{"compound": "an isolated pair of neutral Na and Mn atoms", "system": "lowest electronic state found, relative to the separate atoms", "method": "scalar-relativistic Hartree-Fock", "remark": "not checked against measurements", "pair interaction energy at an interatomic distance of 0.15 Å [eV]": 9546.7, "pair interaction energy at an interatomic distance of 0.2 Å [eV]": 5434.6, "pair interaction energy at an interatomic distance of 0.25 Å [eV]": 3409.4, "pair interaction energy at an interatomic distance of 0.3 Å [eV]": 2310.1, "pair interaction energy at an interatomic distance of 0.35 Å [eV]": 1602.6, "pair interaction energy at an interatomic distance of 0.4 Å [eV]": 1105.7}
{"compound": "an isolated pair of neutral Mg and Ba atoms", "system": "lowest electronic state found, relative to the separate atoms", "method": "scalar-relativistic LDA", "remark": "not checked against measurements", "pair interaction energy at an interatomic distance of 1.1 Å [eV]": 87.25, "pair interaction energy at an interatomic distance of 1.2 Å [eV]": 63.84, "pair interaction energy at an interatomic distance of 1.3 Å [eV]": 46.61, "pair interaction energy at an interatomic distance of 1.4 Å [eV]": 33.72, "pair interaction energy at an interatomic distance of 1.5 Å [eV]": 24.35, "pair interaction energy at an interatomic distance of 1.6 Å [eV]": 17.63}
{"compound": "an isolated pair of neutral Cu and Hg atoms", "system": "lowest electronic state found, relative to the separate atoms", "method": "scalar-relativistic r²SCAN", "remark": "not checked against measurements", "pair interaction energy at an interatomic distance of 1.4 Å [eV]": 31.08, "pair interaction energy at an interatomic distance of 1.5 Å [eV]": 19.53, "pair interaction energy at an interatomic distance of 1.6 Å [eV]": 12.06, "pair interaction energy at an interatomic distance of 1.8 Å [eV]": 4.148, "pair interaction energy at an interatomic distance of 2 Å [eV]": 0.952, "pair interaction energy at an interatomic distance of 2.2 Å [eV]": -0.230}
{"compound": "an isolated pair of neutral Ti and Zr atoms", "system": "lowest electronic state found, relative to the separate atoms", "method": "scalar-relativistic PBE0", "remark": "not checked against measurements", "pair interaction energy at an interatomic distance of 0.25 Å [eV]": 9222.7, "pair interaction energy at an interatomic distance of 0.3 Å [eV]": 6106.8, "pair interaction energy at an interatomic distance of 0.35 Å [eV]": 4165.9, "pair interaction energy at an interatomic distance of 0.4 Å [eV]": 2867.7, "pair interaction energy at an interatomic distance of 0.45 Å [eV]": 2049.4, "pair interaction energy at an interatomic distance of 0.5 Å [eV]": 1509.2}
{"compound": "isolated neutral C–Ta atom pair", "system": "lowest state found, E(AB) − E(A) − E(B)", "method": "scalar-relativistic Hartree-Fock", "remark": "not checked against measurements", "pair interaction energy at an interatomic distance of 0.2 Å [eV]": 6990.5, "pair interaction energy at an interatomic distance of 0.25 Å [eV]": 4249.6, "pair interaction energy at an interatomic distance of 0.3 Å [eV]": 2769.1, "pair interaction energy at an interatomic distance of 0.35 Å [eV]": 1871.6, "pair interaction energy at an interatomic distance of 0.4 Å [eV]": 1295.7, "pair interaction energy at an interatomic distance of 0.45 Å [eV]": 919.8}
{"compound": "an isolated pair of neutral Zn and Au atoms", "system": "lowest electronic state found, relative to the separate atoms", "method": "scalar-relativistic PBE0", "remark": "not checked against measurements", "pair interaction energy at an interatomic distance of 0.8 Å [eV]": 484.7, "pair interaction energy at an interatomic distance of 0.9 Å [eV]": 297.0, "pair interaction energy at an interatomic distance of 1 Å [eV]": 186.8, "pair interaction energy at an interatomic distance of 1.1 Å [eV]": 119.3, "pair interaction energy at an interatomic distance of 1.2 Å [eV]": 75.98, "pair interaction energy at an interatomic distance of 1.3 Å [eV]": 48.06}
{"compound": "an isolated pair of neutral Tc and Ru atoms", "system": "lowest electronic state found, relative to the separate atoms", "method": "scalar-relativistic PBE0", "remark": "not checked against measurements", "pair interaction energy at an interatomic distance of 0.3 Å [eV]": 11120.1, "pair interaction energy at an interatomic distance of 0.35 Å [eV]": 7626.5, "pair interaction energy at an interatomic distance of 0.4 Å [eV]": 5310.0, "pair interaction energy at an interatomic distance of 0.45 Å [eV]": 3738.8, "pair interaction energy at an interatomic distance of 0.5 Å [eV]": 2720.5, "pair interaction energy at an interatomic distance of 0.6 Å [eV]": 1546.3}
{"compound": "isolated neutral Ge–Cs atom pair", "system": "lowest state found, E(AB) − E(A) − E(B)", "method": "scalar-relativistic Hartree-Fock", "remark": "not checked against measurements", "pair interaction energy at an interatomic distance of 0.3 Å [eV]": 10338.9, "pair interaction energy at an interatomic distance of 0.35 Å [eV]": 7015.7, "pair interaction energy at an interatomic distance of 0.4 Å [eV]": 4901.4, "pair interaction energy at an interatomic distance of 0.45 Å [eV]": 3447.5, "pair interaction energy at an interatomic distance of 0.5 Å [eV]": 2501.8, "pair interaction energy at an interatomic distance of 0.6 Å [eV]": 1419.8}
{"compound": "isolated neutral Te–Ba atom pair", "system": "lowest state found, E(AB) − E(A) − E(B)", "method": "scalar-relativistic CCSD(T)", "remark": "not checked against measurements", "pair interaction energy at an interatomic distance of 1.6 Å [eV]": 40.80, "pair interaction energy at an interatomic distance of 1.8 Å [eV]": 20.04, "pair interaction energy at an interatomic distance of 2 Å [eV]": 8.830, "pair interaction energy at an interatomic distance of 2.2 Å [eV]": 2.494, "pair interaction energy at an interatomic distance of 2.4 Å [eV]": -0.808, "pair interaction energy at an interatomic distance of 2.6 Å [eV]": -2.382}
{"compound": "an isolated pair of neutral Tc and Hf atoms", "system": "lowest electronic state found, relative to the separate atoms", "method": "scalar-relativistic PBE0", "remark": "not checked against measurements; lacks spin-orbit coupling, which matters here", "pair interaction energy at an interatomic distance of 1.1 Å [eV]": 122.3, "pair interaction energy at an interatomic distance of 1.2 Å [eV]": 71.85, "pair interaction energy at an interatomic distance of 1.3 Å [eV]": 41.04, "pair interaction energy at an interatomic distance of 1.4 Å [eV]": 22.12, "pair interaction energy at an interatomic distance of 1.5 Å [eV]": 10.65, "pair interaction energy at an interatomic distance of 1.6 Å [eV]": 3.907}
{"compound": "isolated neutral Ga–As atom pair", "system": "lowest state found, E(AB) − E(A) − E(B)", "method": "scalar-relativistic Hartree-Fock", "remark": "not checked against measurements", "pair interaction energy at an interatomic distance of 2 Å [eV]": 0.670, "pair interaction energy at an interatomic distance of 2.2 Å [eV]": -0.169}
{"compound": "an isolated pair of neutral Mg and Mo atoms", "system": "lowest electronic state found, relative to the separate atoms", "method": "scalar-relativistic Hartree-Fock", "remark": "not checked against measurements", "pair interaction energy at an interatomic distance of 0.5 Å [eV]": 1012.1, "pair interaction energy at an interatomic distance of 0.6 Å [eV]": 560.9, "pair interaction energy at an interatomic distance of 0.7 Å [eV]": 336.9, "pair interaction energy at an interatomic distance of 0.8 Å [eV]": 219.2, "pair interaction energy at an interatomic distance of 0.9 Å [eV]": 148.4, "pair interaction energy at an interatomic distance of 1 Å [eV]": 101.6}
{"compound": "isolated neutral He–Zn atom pair", "system": "lowest state found, E(AB) − E(A) − E(B)", "method": "scalar-relativistic r²SCAN", "remark": "not checked against measurements", "pair interaction energy at an interatomic distance of 0.25 Å [eV]": 791.4, "pair interaction energy at an interatomic distance of 0.3 Å [eV]": 511.4, "pair interaction energy at an interatomic distance of 0.35 Å [eV]": 345.9, "pair interaction energy at an interatomic distance of 0.4 Å [eV]": 243.8, "pair interaction energy at an interatomic distance of 0.45 Å [eV]": 178.1, "pair interaction energy at an interatomic distance of 0.5 Å [eV]": 133.9}
{"compound": "isolated neutral Si–Lu atom pair", "system": "lowest state found, E(AB) − E(A) − E(B)", "method": "scalar-relativistic r²SCAN", "remark": "not checked against measurements", "pair interaction energy at an interatomic distance of 0.6 Å [eV]": 771.7, "pair interaction energy at an interatomic distance of 0.7 Å [eV]": 451.1, "pair interaction energy at an interatomic distance of 0.8 Å [eV]": 281.1, "pair interaction energy at an interatomic distance of 0.9 Å [eV]": 180.8, "pair interaction energy at an interatomic distance of 1 Å [eV]": 116.3, "pair interaction energy at an interatomic distance of 1.1 Å [eV]": 74.58}
{"compound": "isolated neutral N–Ti atom pair", "system": "lowest state found, E(AB) − E(A) − E(B)", "method": "scalar-relativistic Hartree-Fock", "remark": "not checked against measurements", "pair interaction energy at an interatomic distance of 1.4 Å [eV]": 1.433}
{"compound": "an isolated pair of neutral Al and Rh atoms", "system": "lowest electronic state found, relative to the separate atoms", "method": "scalar-relativistic ωB97M-V", "remark": "not checked against measurements", "pair interaction energy at an interatomic distance of 0.2 Å [eV]": 10606.5, "pair interaction energy at an interatomic distance of 0.25 Å [eV]": 6500.2, "pair interaction energy at an interatomic distance of 0.3 Å [eV]": 4260.8, "pair interaction energy at an interatomic distance of 0.35 Å [eV]": 2959.5, "pair interaction energy at an interatomic distance of 0.4 Å [eV]": 2122.1, "pair interaction energy at an interatomic distance of 0.45 Å [eV]": 1524.0}